GGA-PBEsol gives Al7Mg2Ca3 (space group C2/m, monoclinic) an atomic volume of 21.1 Å^3/atom.

HSE06 gives As_Te (next to 1 Ti and 2 Zr) in a sheet of TiZr3Te8 (1 in 24) a work function φ of 5.27 eV.

PET-OMat-S (machine-learned potential) gives Pt2NiCoFe12 (space group I4/mmm, tetragonal) an atomic volume of 12.3 Å^3/atom.

PBEsol+SOC predicts that CoSb2O6(10-10) surface (space group P-31m, trigonal) (9.0 Å film) (remark: not the ground state; doubtful: it includes the strain energy of another functional's geometry) has a specific surface energy of 2.15 J m-2.

r²SCAN predicts that TiZr2N2(010) surface (space group C2/m, monoclinic) (6.9 Å film) has a specific surface energy of 1.70 J m-2.

GGA-PBEsol predicts that S_O (site 1 of 2) in YGe2TaO8 (space group I-4m2, tetragonal) (3.12% S) has a median photon energy hν for optical transitions of 7.777 eV.

r²SCAN gives Na_i^{0} in VSrNaF6 (space group P312, trigonal) (27-atom cell) a cell spin magnetic moment of 7 μ_B and a largest atomic spin magnetic moment of 1.905 μ_B.

r²SCAN+SOC predicts that the (010) surface of Sc3Ta2NbC6 (space group C2/m) (9.5 Å film) (remark: doubtful: it includes the strain energy of another functional's geometry) has a specific surface energy of 3.21 J m-2.

r²SCAN gives Zn_Al (site 2 of 2) in Al2PSb (space group Pmc21, orthorhombic) (1 in 16) a substitution energy E_sub of 0.90 eV.

HISS predicts that AgFe2S3(010) surface (space group P21/c, monoclinic) (9.2 Å film) has a theoretical band gap of 0.00 eV.

r²SCAN gives Al2GaFe3(110) surface (space group P4/mmm, tetragonal) (8.1 Å film) (remark: doubtful) a work function φ of 4.65 eV.

vdW-DF-C09 gives IrV11(001) surface (space group Immm, orthorhombic) (6.2 Å film) a N(E) within ~0.2 eV of E_F of 1.452 states/eV per atom.

r²SCAN+D3(BJ)-ATM predicts that Ta2CuO6(001) surface (space group P-1, triclinic) (5.9 Å film) (remark: not the ground state) has an EA of 3.61 eV.

r²SCAN+D3(BJ)-ATM predicts that Ag_Mg^{0} in Ag3MgCa4 (space group P4/mmm, tetragonal) (32-atom cell, from the pure elements) has a formation energy of -0.71 eV.

EAM (force field) gives CuCo5Ti4 (space group P4/mmm, tetragonal) (remark: doubtful: it relaxed to a cell whose proportions differ from the given one's by over 8%) an elastic stiffness coefficient c44 of 91.34 GPa and a Poisson's ratio (Voigt–Reuss–Hill average) of 0.384.

r²SCAN predicts that Pd5Mn2Sb (space group Pbam, orthorhombic) has a N(E) within ~0.4 eV of E_F of 0.365 states/eV per atom and a largest atomic spin magnetic moment of 4.220 μ_B.